DFT results

formula & space group & functional & remark & mixing energy relative to Ca$_{3}$Cu$_{3}$As$_{2}$Sb and Ca$_{3}$Cu$_{3}$P$_{2}$Sb in the P-62m structure [meV atom⁻¹] \\
\hline
Ca3Cu3AsPSb & P-62c & r2SCAN50 & doubtful: it includes the strain energy of another functional's geometry & 1.256 \\